First-principles data

| Crystal | Case | Functional | Remark | Result |
|---|---|---|---|---|
| bare β-Si3N4(0001) | N atom (in C6H18N3Ti; bonded to 2 C and Ti) of reacted Ti(NMe2)4 (split into C6H18N3Ti (on N and Si) and C2H6N (on Si)), coverage 0.67 per nm² | PBEsol ΔSCF on r2SCAN+rVV10 geometries | its lab check passed, but had no case like this; the surface is metastable, as it has a lower form; other products may be lower | BE(N 1s) relative to E_vac of the surface prior to adsorption (single-line experimental calibration) 403.57 eV; N 1s binding energy shift relative to the substrate peak 0.76 eV |
| clean (010)-oriented NiSi surface (Pnma convention, b shorter than a and c) | N atom (bonded to 2 C and Hf) of intact adsorbed Hf(NEtMe)4, coverage 0.44 × 10¹⁴ cm⁻² | r2SCAN ΔSCF on r2SCAN+rVV10 geometries | its lab check passed, but had no case like this; the thin slab distorts; the surface is metastable, as it has a lower form; a charge-transfer final state, so the main line may lie higher | N 1s core-level binding energy (CLBE, Fermi-level reference, aligned to one measured peak) 398.62 eV |